compound & case & method & remark & enthalpy of reaction at 298 K [eV] \\
\hline
reaction Ru(C6H6)(tmm)(g) + 4 CH3CH(CH3)OH(g) → Ru(s) + 4 CH3C(CH3)O(g) + 5 C2H4(g) & tmm: trimethylenemethane & ωB97M(2) with measured sublimation enthalpies & the same calculation in ωB97M-V missed its lab check & 2.61 \\